Computed values

Task: estimate the DFT-r2SCAN result for Li3Ti6B14 (R-3m) (face: (0 0 1), rich: Li).
Answer: surface energy of the lowest termination of (001) at the Li-rich limit 0.16 J/m² and work function of the lowest termination of (001) at the Li-rich limit 2.72 eV